* TiRh2Au (P4/mmm): r2SCAN density of states at the Fermi level 0.64 per eV per atom
* Sr3CoNbO7 (Cm, no. 8): r²SCAN+U 3d orbital population per Co atom (occupied states) 6.8, centre of gravity of the occupied Co 3d states with respect to the top of the valence band -4.72 eV, 4d orbital population per Nb atom (occupied states) 2.6, centre of gravity of the occupied Nb 4d states with respect to the top of the valence band -5.27 eV, 2p orbital population per O atom (occupied states) 5.1, centre of gravity of the occupied O 2p states with respect to the top of the valence band -2.98 eV
* TaGeSi (P3212, no. 153): r2SCAN 5d-projected local density of states at the Fermi level per eV per tantalum atom 0.79, 4s-projected local density of states at the Fermi level per eV per germanium atom 0.031, 4p-projected local density of states at the Fermi level per eV per germanium atom 0.14, 3p-projected local density of states at the Fermi level per eV per silicon atom 0.14
* Li4PN3 (Cc, no. 9): r2SCAN average Bader volume per Li atom 3.2 Å^3, average Bader volume per P atom 6.3 Å^3, average Bader volume per N atom 20.5 Å^3